Calculated properties

## β-plumbous oxide, two-dimensional structure, 1 layer
PBE+D3(BJ) results
ionization energy: 4.7 eV

## S4SnZr (P2/m), two-dimensional structure, 2 layers
rev-vdW-DF2 results
ionization energy: 6.7 eV

## AsGa3Sb2 (P3m1), (11-20) facet, 8.6 Å film
GGA-PBEsol results
ionization energy: 4.6 eV

## GeSi2 (C2/m), (010) facet, 7.8 Å film, hydrogen-capped
PBE0@PBE results
ionization energy: 5.4 eV

## CGe2O2 (I-4m2), two-dimensional structure, 2 layers
r2SCAN+D3(BJ) results
ionization energy: 7.8 eV

## chalcopyrite As2BeSi, (110) facet, 7.5 Å film
HSE06@PBE results
ionization energy: 5.6 eV

## romarchite (tin(II) oxide), two-dimensional structure, 1 layer
PBEsol+D3(BJ) results
ionization energy: 5.3 eV
experiment: SnO (P4/nmm): ionisation energy = 4.65 eV (film, p-type, measured in air, photoelectron spectroscopy in air)

## GeNNaO (Pca21), (100) facet, 14.0 Å film
GGA-PBE results
ionization energy: 5.5 eV

## lanthanum copper oxyselenide (P4/nmm), (100) facet, 8.1 Å film
PBE+D3 results
ionization energy: 3.6 eV

## In2NP (P3m1), (11-20) facet, 3.8 Å film
GGA-PBEsol results
ionization energy: 5.4 eV

## ordered Mg0.5Cd0.5Cl2 (C2/m), two-dimensional structure, 2 layers
r²SCAN results
ionization energy: 8.3 eV

## calcium difluoride (Pmc21), (010) facet, 12.5 Å film
GGA-PBEsol results
ionization energy: 7.7 eV
experiment: CaF2 (Fm-3m): ionisation energy = 11.96 eV (printed as work function, Fermi energy plus half the gap)

## 2H-Si0.5Ge0.5, (10-10) facet, 6.8 Å film, hydrogen-capped
GGA-PBEsol results
ionization energy: 4.5 eV

## AlAs4BGa2 (P3m1), (11-20) facet, 3.8 Å film
PBE+D3(BJ) results
ionization energy: 5.3 eV

## anhydrous lithium hydroxide (P4/nmm), two-dimensional structure, 4 layers
PBE+D3(BJ) results
ionization energy: 4.9 eV

## BiNaSSe (Pmn21), (100) facet, 8.4 Å film
PBE+D3(BJ) results
ionization energy: 4.5 eV

## C2HfSi (R3m), (11-20) facet, 8.3 Å film
GGA-PBE results
ionization energy: 3.8 eV

## ScSe2Tl (R-3m), (11-20) facet, 7.8 Å film
GGA-PBE results
ionization energy: 4.6 eV

## potassium bismuth disulfide (R-3m), (11-20) facet, 6.2 Å film
WC results
ionization energy: 4.2 eV

## MoSeTe (P-3m1), two-dimensional structure, 3 layers
HSE06@PBE results
remark: doubtful
ionization energy: 5.0 eV

## TiSnS4 (Imma), (110) surface, 12.5 Å film
GGA-PBE results
ionization energy: 6.0 eV

## ordered Mg0.5Zn0.5S0.5Se0.5 (P3m1), (11-20) facet, 8.1 Å film
HSE06@PBE results
ionization energy: 6.8 eV

## SnGeO4 (Cmmm), (010) surface, 10.0 Å film
SCAN results
ionization energy: 7.5 eV

## ordered AlAs0.5Sb0.5 (P3m1), (11-20) facet, 6.3 Å film
PBE+D3 results
ionization energy: 5.1 eV